Calculated properties

Crystal; Symmetry; Case; Functional; Result
Au2Be; I4/mmm; -; revPBE; "average DOS within approximately ±0.2 eV of the Fermi level 0.245 states/eV per atom; ⟨v_F⟩ 11.14 10⁵ m/s"
Ti2TaBa3O9; P4/mmm; at a pressure of 6 GPa; PBEsol; atomic volume 12.5 Å³ per atom